DFT results

transition-state theory on rev-vdW-DF2//r2SCAN+rVV10 run on Ru(0001) (clean surface), reaction Hf(NMe2)4 → Hf(NMe2)3* + NMe2* (Hf(NMe2)4 = tetrakis(dimethylamido)hafnium) at a full inhibitor layer of CF3COOH (bound by CF3COOH → C2O2F3* + ½ H2; 6.3 per nm²), cell footprint 1.57 nm², gas pressure set to 10 Pa (remark: not checked against measurements; from a constrained structure, not a true saddle; its electronic state is in doubt; the adsorbed precursor is ionized, so this holds only at about one per cell; the inhibitors move aside, over an unknown barrier; with estimated vibrations) finished: log10 of the rate constant of the reaction from the adsorbed state in s⁻¹ (250 °C) = -54.2